| Crystal | Space group | System | experiment | Method | Remark | Result |
|---|---|---|---|---|---|---|
| CdHgBeTe3 | I4mm | at 1 GPa | - | BEEF-vdW | - | DOS near E<sub>F</sub> (about ±0.2 eV) 0.454 states/eV per atom |
| coesite (SiO2) | C2/c | -0.8% biaxial strain in the (010) plane | - | N12 | - | directional harmonic mean hole mass ⟨1/m<sub>h</sub>*⟩⁻¹ 3.971 m0 |
| BiHfMg<sub>2</sub>O<sub>6</sub> | R3, rhombohedral | +2.4% biaxial strain parallel to (0001), zero out-of-plane strain | - | TASK | - | calculated VBM–CBM gap 0.0 eV |
| Na2O | Fd-3m | -2% biaxial strain in the (111) plane | - | PET-OMAD-S+D3(BJ) (machine-learned potential) | - | elastic strain energy 2.256 meV per atom; average in-plane normal stress (+ tensile, − compressive) -0.427 GPa |
| ZnBe<sub>4</sub>Se<sub>5</sub> | I-4m2, tetragonal | - | - | GFN1-xTB (tight binding) | without LO-TO splitting | highest phonon wavenumber at q = 0 (without LO–TO splitting) 594 1/cm |
| VNi5 | Cmmm | +3% uniaxial strain along [001] | - | DFT (r2SCAN) | - | DOS near E<sub>F</sub> (about ±0.2 eV) 1.023 states/eV per atom; elastic strain energy 5.208 meV per atom; uniaxial normal stress (compression negative) 5.369 GPa |
| cubic strontium titanium oxide | Pm-3m, cubic | - | refractive index 2.409 (cubic, at 589 nm, synthetic) | SOGGA11-X | - | E<sub>onset</sub> (α = 10 μm⁻¹) 6.066 eV; reflectivity at 589 nm 11.97 %; optical constant n at 589 nm 2.058; optical constant k at λ = 589 nm 0.000; optical constant n at 193 nm 2.845; optical constant k at λ = 193 nm 0.455 |
| NiRbO<sub>6</sub>I | P312, trigonal | lattice parameters set to KNiO<sub>6</sub>I values | - | DFT (r2SCAN) | - | elastic stiffness constant C<sub>33</sub> 87.87 GPa; elastic stiffness constant C<sub>44</sub> 28.01 GPa; Poisson's ratio ν<sub>H</sub> in the Hill approximation 0.300; longitudinal wave velocity of the polycrystalline aggregate 5.361 km/s; transverse sound velocity v<sub>t</sub> of the polycrystalline aggregate 2.866 km/s; elastic Debye temperature θ<sub>D</sub> 392.4 K |
| V2CrMo | #123 | - | - | PET-OMat-S (machine-learned potential) | - | lowest ω<sub>opt</sub>(Γ) (< 0 if imaginary) 212.0 1/cm |
| CI<sub>2</sub>Se<sub>4</sub> | Pna2<sub>1</sub>, orthorhombic | - | - | r2SCAN+D3(BJ) | doubtful: it relaxed to a cell whose proportions differ from the given one's by over 8% | calculated minimum direct band gap 1.736 eV |
| Nb<sub>7</sub>V<sub>3</sub> | C2/m, monoclinic | - | - | DFT (PBEsol) | without LO-TO splitting | highest phonon wavenumber at q = 0 (without LO–TO splitting) 233 1/cm |
| magnesium fluorotitanate | P-31c, trigonal | uniaxially strained by +3% along [0001] | - | hybrid DFT (HSE06) | - | avg. transverse strain ε<sub>T</sub> -0.700 % |
| BiSbO4 | Cmmm | - | - | DFT (PBEsol) | - | directional harmonic mean hole mass ⟨1/m<sub>h</sub>*⟩⁻¹ 0.677 m0; median optical excitation energy 5.555 eV |
| C<sub>12</sub>H<sub>10</sub>Br<sub>2</sub>CdN<sub>2</sub>O<sub>4</sub> | P-1, triclinic | - | - | rVV10 | doubtful | directional harmonic mean hole mass ⟨1/m<sub>h</sub>*⟩⁻¹ 1.324 m0 |
| SnHf<sub>2</sub>S<sub>2</sub>Se<sub>4</sub> | P3m1, trigonal | at p = 2 GPa | - | GLLB-SC | - | directional harmonic mean hole mass ⟨1/m<sub>h</sub>*⟩⁻¹ 0.312 m0 |
| InPtHf | P-62m, hexagonal | - | - | DFT (PBEsol) | - | DOS near E<sub>F</sub> (about ±0.2 eV) 0.281 states/eV per atom |